First-principles data

| Compound | Symmetry | Case | Method | Remark | Result |
|---|---|---|---|---|---|
| Mg₂Pt₄B | Cmmm | at p = 9 GPa | SCAN | - | theoretical E_gap 0.00 eV |
| Au₂Ni₂V₂O₁₁ | C2/m | - | r2SCAN meta-GGA | - | magnetic moment per atom 0.13 μB per atom |
| Hf₃ZrS₂Se₆ | P3m1 | - | r²SCAN+D3(BJ) | - | m_h* (harmonic average over directions) 0.297 m_e |
| La2RhIn4Ge2 | I4/mmm | - | r2SCAN meta-GGA | - | c33 148.6 GPa; c44 38.37 GPa; Poisson's ratio (Voigt–Reuss–Hill average) 0.260; polycrystalline longitudinal sound velocity 4.174 km/s; S-wave velocity of the polycrystalline material 2.378 km/s; θ_D from elastic constants 271.5 K |
| C4H4TlI3N2 | P-1 | -1.5% uniaxial strain along [010] | rVV10 | doubtful | m_h* (harmonic average over directions) 3.227 m_e |
| C14H12N2O4 | P-1 | at 3 GPa | PBEsol+D3(BJ) | doubtful | electron effective mass m* 3.82 m_e |
| Mg3La3Pt2Pd | P-62m | +1% biaxial strain in the (0001) plane | r2SCAN meta-GGA | - | theoretical E_gap 0.00 eV |
| Ba₂HfOS₃ | Immm | +0.5% (001) biaxial strain | vdW-DF-cx | - | theoretical E_g (direct) 1.536 eV |
| RhCoPtAl | Pmmm | all spins aligned parallel | r2SCAN meta-GGA | doubtful: it relaxed to a cell whose proportions differ from the given one's by over 8% | average volume per atom 13.5 Å3/atom |
| Lu₄AuCu₂Ga | R-3m | - | DFT-LDA | - | near-Fermi-level density of states (DOS, window half-width ≈ 0.2 eV) 0.626 states/eV per atom |
| Cs₂CdTe₂ | Ibam | - | DFT-LDA | - | theoretical E_gap 1.67 eV |
| Pt7Al | Fm-3m | - | SG4 | - | formation enthalpy -0.34 eV/atom |
| Fe₂Co₂Si | R-3m | - | PET-OMat-S (machine-learned potential) | - | B_0 191 GPa |
| Ca₃RhCu | P2₁/m | +0.8% (100) biaxial strain | MACE-MPA-0 (machine-learned potential) | - | E_strained − E_unstrained 0.509 meV/atom; mean in-plane stress (negative in compression) 0.378 GPa |
| ScAl3N4 | R3m | -2.25% biaxial strain in the (11-20) plane, other dimensions held | r2SCAN meta-GGA | - | electron effective mass m* 1.11 m_e |
| Ag₂CuAsS₄ | Ama2 | - | MACE-MPA-0 (machine-learned potential) | - | average volume per atom 21.5 Å3/atom |